DFT results

Within HSE, a Si atom (bonded to 4 Si at 2.31 to 2.54 Å; 2.5 Å from the defect's centre; 1.6 Å into the Si from the interface) at interstitial H (charge -1; 0.6 Å into the amorphous SiO2 from the interface) in a stack of SiO₂/Si(111) interface (remark: one small model of the interface) is found to have a net charge on Si from ground-state IAO population analysis of -0.25 e.